{"formula": "CH₃OH coadsorbed with EtCp on Ru(0001) (EtCp preadsorbed at 1.3 nm⁻²)", "case": "A = 1.59 nm²", "xc": "optB88-vdW//rev-vdW-DF2", "remark": "the same calculation in rev-vdW-DF2 missed its lab check on clean surfaces; the clean surface's cell may differ in width", "change in adsorbate binding energy from the clean surface (positive = weakened, negative = strengthened) [eV]": 0.09}
{"formula": "the aqueous cleavage of the Si-O bond of Si(OH)2F-OSi(OH)3 (a cluster model of SiO2) by H3PO4", "case": "3 further explicit waters, etchant at 1 mol/L, associative path", "xc": "ωB97M-V/SMD//B3LYP-D4", "remark": "this method missed its lab check", "ΔE_elec of the reactant complex vs. separated reactants [kJ mol⁻¹]": -67.4, "electronic energy ΔE of the first TS (formation of the silicon-oxygen bond) with the isolated reactants as zero [kJ mol⁻¹]": -48.6, "electronic energy of intermediate 1 (adduct) referenced to the infinitely separated reactants [kJ mol⁻¹]": -58.9, "electronic energy ΔE of the second TS (transfer of H) measured from the separated reactants [kJ mol⁻¹]": -31.4, "Eel(INT2, adduct) − Eel(separated reactants) [kJ mol⁻¹]": -38.6, "third-step (Si–O bond scission) transition-state electronic energy relative to the reactants at infinite separation [kJ mol⁻¹]": -35.0}
{"formula": "gas-phase dissociative ionization e⁻ + Mo(EtCp)(CO)2(NO) → Mo(EtCp)(CO)(NO)⁺ + CO + 2 e⁻", "xc": "ωB97M-V//ωB97X-D3(BJ)", "remark": "not checked against measurements; far from the other functionals; the double hybrid and the other functionals disagree", "minimum energy thermochemically required for the reaction at 0 K [eV]": 8.67}
{"formula": "the reaction Si(CH3)2(N(C(CH3)(NCH(CH3)2))(CH(CH3)2))* → iPr-amd* + Si(CH3)2* on Cu(111)", "case": "iPr-amd: N,N'-diisopropylacetamidinate", "xc": "RPBE//rev-vdW-DF2", "remark": "not checked against measurements", "surface reaction energy ΔE, each adsorbate in its own cell [eV]": 0.14}